Calculated properties

[r2SCAN] Nb3MoRu2 (Cmmm), -0.75% biaxial strain in the (001) plane: unit-cell edge length a = 4.450 Å, b-axis length = 13.38 Å, c-axis length = 3.205 Å, D_calc = 10.04 g cm⁻³, ⟨d_NN⟩ = 2.730 Å, minimum distance from Nb to its nearest neighbors = 2.718 Å
[PBEsol] Zr2ZnGa5 (Cmmm, No. 65): cell volume per atom = 16.8 A^3/atom
[GFN1-xTB (tight binding)] WMoS4 (R3m, No. 160) (remark: doubtful: it relaxed to a cell whose proportions differ from the given one's by over 8%): cell volume per atom = 17.2 A^3/atom
[SG4] YPtNi (Imma, No. 74): cell volume per atom = 16.5 A^3/atom
[vdW-DF-C09] Ru2NiPdP2 (P-4m2, No. 115): maximum zone-centre vibrational frequency of the computational cell = 454.1 1/cm
[PBEsol] NiSc2SiO6 (R-3, No. 148): elastic tensor component C44 = 73.94 GPa, maximum zone-centre vibrational frequency of the computational cell = 741.5 1/cm, maximum local spin moment = 1.566 μB, Poisson's ratio (Voigt–Reuss–Hill average) = 0.301, isotropic aggregate V_P = 7.571 km s⁻¹, polycrystalline shear wave velocity = 4.041 km s⁻¹
[GFN1-xTB (tight binding)] Ge3Si11 (R3m, No. 160), uniaxial strain ∥ [1-100]: +0.8%: E_strain = 0.515 meV/atom, axial stress under uniaxial loading (tensile positive) = 0.928 GPa
[PBEsol+D3] CdHg2ZnTe4 (P-4m2, No. 115), biaxial ε_∥ = +2%, (110) plane: cell volume per atom = 31.9 A^3/atom
[rVV10] H2P2ZrO6 (P-3m1, No. 164): lowest zone-center optical phonon frequency (negative if imaginary) = -52.75 1/cm
[PET-MAD-S 1.6 (machine-learned potential)] GaIn4N5 (I-4m2, No. 119): lowest zone-center optical phonon frequency (negative if imaginary) = 81.49 1/cm
[PET-MAD-S 1.6 (machine-learned potential)] CdZn3O4 (P3m1, No. 156): cell volume per atom = 12.8 A^3/atom
[HSE06] SrNbO3 (P4/mbm, No. 127) (remark: doubtful: it includes the strain energy of another functional's geometry): relative energy vs. the I4/mcm polymorph = -5.19 meV/atom